compound & case & functional & remark & reaction energy for initial slab + free projectile → relaxed slab + outgoing species at rest [eV] \\
\hline
clean Si(100)-p(2×2) with buckled dimers & one impact of a neutral 50 eV Ar atom, incident at 75° from the normal, on a line that passes 1.56 Å from Si at the top and 1.55 Å from Si 0.7 Å below the top, slab at 0 K & DFT (r2SCAN) & not checked against measurements; one trajectory, not a mean; too near zero to tell its sign & 0.20 \\